| Compound | Symmetry | System | Functional | Result |
|---|---|---|---|---|
| PbSiP2 | I-42d | - | r2SCAN | softest optical mode frequency at q = 0 (negative if unstable) 48.54 cm^-1 |
| LiYSSe | R3m | - | LDA | softest optical mode frequency at q = 0 (negative if unstable) 139.4 cm^-1; relative permittivity εr (electronic contribution, averaged over directions) 6.973; mean long-wavelength refractive index 2.641; optical birefringence (extraordinary minus ordinary) -0.241 |
| GeSi9C2 | Pmm2 | +2.4% axial strain along [100] at fixed cross-section | PBEsol | softest optical mode frequency at q = 0 (negative if unstable) 80.70 cm^-1 |
| Zn-Pd-In compound ZnPd2In | Fm-3m | - | PBEsol | softest optical mode frequency at q = 0 (negative if unstable) 116.0 cm^-1 |
| Co-Pt-Al compound CoPt2Al4 | R-3m | biaxially strained by +2.4% in the (0001) plane, cell otherwise fixed | MACE-MPA-0 (machine-learned potential) | softest optical mode frequency at q = 0 (negative if unstable) 64.86 cm^-1 |
| Ru5Ga | Cmmm | - | HSE06 | softest optical mode frequency at q = 0 (negative if unstable) 56.84 cm^-1 |
| Cd4SeTe3 | P4/mmm | - | HSE06 | softest optical mode frequency at q = 0 (negative if unstable) -45.31 cm^-1 |
| rubidium silver niobium oxide Rb2AgNbO4 | I-42m | - | r2SCAN | softest optical mode frequency at q = 0 (negative if unstable) 20.60 cm^-1; relative permittivity εr (electronic contribution, averaged over directions) 3.097; mean long-wavelength refractive index 1.760; optical birefringence (extraordinary minus ordinary) -0.098 |
| Pd2Cu2InSn | I4mm | +0.8% biaxial strain in the (110) plane | PET-OMAD-S (machine-learned potential) | softest optical mode frequency at q = 0 (negative if unstable) 71.00 cm^-1 |
| Hf-Mo-Ir compound Hf3MoIr2 | Cmmm | - | PBEsol | softest optical mode frequency at q = 0 (negative if unstable) 92.49 cm^-1 |
| Ga3Al2N4P | Cm | under biaxial strain of +2% in the (010) plane | PET-OMat-S (machine-learned potential) | softest optical mode frequency at q = 0 (negative if unstable) 111.2 cm^-1 |
| Sr2Fe2OS2Cl2 | I4/mmm | under uniaxial strain of +2% in the [001] direction | r2SCAN | softest optical mode frequency at q = 0 (negative if unstable) 58.72 cm^-1 |